compound; space group; system; functional; remark; result
Sr₂SeI₂; C2/m; -; r²SCAN+D3(BJ); -; calculated energy gap 3.3 eV
Sn₂PbMgTe₄; P2/m; neutral missing Te atom (next to 1 Mg, 2 Pb and 3 Sn), pure-element reservoirs, 32-atom supercell; LDA; doubtful: it includes the strain energy of another functional's geometry; formation energy E_f 2.4 eV
CoCl₃; -; neutral missing Cl atom in a sheet, 32-atom supercell; N12-SX; doubtful: the run may have ended in a false, metastable or unconverged electronic or spin state; ionization potential 7.6 eV
Zr3PtPd2Al3; P31m; -; r2SCAN; -; DOS within ~0.4 eV of EF 0.638 states/eV per atom